Simulation summary

formula  space group  case  observed  theory  remark  result
FeHgO  C2/m  spins alternating (010) planes  -  DFT-PBEsol  doubtful: the cells may differ in a second way, such as a distortion that only some of them made, so their differences needn't come from the stated change  density 9.586 g/cm³; mean distance to the nearest neighbour 2.119 Å
cubic In$_3$ZnAu$_2$  Pn$\bar{3}$m  -  -  DFT-r2SCAN  -  density 10.00 g/cm³; mean distance to the nearest neighbour 2.788 Å; lattice constant a 6.438 Å; mean distance from the In site to its 4 nearest neighbours 2.788 Å
hexagonal Li$_3$Co$_2$Hf$_3$  P$\bar{6}$2m  -  -  DFT-r2SCAN  -  density 8.384 g/cm³; mean distance to the nearest neighbour 2.584 Å; lattice constant a 7.041 Å; lattice constant c 3.110 Å; mean distance from the Li site to its 12 nearest neighbours 2.949 Å
monoclinic Ta$_2$Al$_3$Y$_3$O$_{14}$  C2  -  -  DFT-r2SCAN  -  density 5.129 g/cm³; mean distance to the nearest neighbour 1.854 Å; lattice constant a 11.61 Å; lattice constant b 7.821 Å; lattice constant c 7.018 Å; β of the conventional cell 108.5 °
tetragonal Au$_2$Pd$_9$Mo  I4/mmm  -  -  DFT-r2SCAN  -  density 13.03 g/cm³; mean distance to the nearest neighbour 2.721 Å; lattice constant a 5.628 Å; lattice constant c 23.30 Å; mean distance from the Mo site to its 12 nearest neighbours 2.744 Å
rhombohedral InZnPTe  R3m  -  -  DFT-PBEsol  -  density 5.311 g/cm³; mean distance to the nearest neighbour 2.455 Å; lattice constant a 4.209 Å; lattice constant c 20.72 Å; mean distance from the Te site to its 4 nearest neighbours 2.673 Å
tetragonal GaSnPd$_5$  P4/mmm  -  -  DFT-r2SCAN  -  density 10.54 g/cm³; mean distance to the nearest neighbour 2.603 Å; lattice constant a 4.064 Å; lattice constant c 6.871 Å; mean distance from the Ga site to its 8 nearest neighbours 2.520 Å
tetragonal MnVCaP$_2$  I$\bar{4}$m2  -  -  DFT-PBEsol  doubtful  density 4.409 g/cm³; lattice constant a 3.780 Å; lattice constant c 10.96 Å
orthorhombic Sn$_3$Nb$_2$Ge  Fdd2  -  -  DFT-r2SCAN  -  density 7.941 g/cm³; mean distance to the nearest neighbour 2.817 Å; lattice constant a 5.665 Å; lattice constant b 18.44 Å; lattice constant c 9.842 Å; mean distance from the Ge site to its 15 nearest neighbours 3.319 Å
orthorhombic Ta$_2$NaLiS$_6$  Amm2  -  -  DFT-r2SCAN  -  density 3.211 g/cm³; mean distance to the nearest neighbour 2.341 Å; lattice constant a 7.788 Å; lattice constant b 7.109 Å; lattice constant c 10.91 Å; mean distance from the S site to its first shell of neighbours 2.411 Å
trigonal Al$_2$Ti$_4$CN  P$\bar{3}$1m  -  Ti2AlC0.5N0.5 (alloy, hexagonal, P63/mmc): density = 4.2 g/cm³ (polycrystal, experimental density)  DFT-r2SCAN  -  density 4.184 g/cm³; mean distance to the nearest neighbour 2.274 Å; lattice constant a 5.238 Å; lattice constant c 13.60 Å; mean distance from the Ti site to its 3 nearest neighbours 2.092 Å
SnGe3Se4  Pmmm  -  -  DFT-r2SCAN  -  density 5.774 g/cm³; mean distance to the nearest neighbour 2.826 Å; lattice constant a 4.044 Å; lattice constant b 5.729 Å; lattice constant c 8.100 Å; mean distance from the Se site to its 6 nearest neighbours 2.863 Å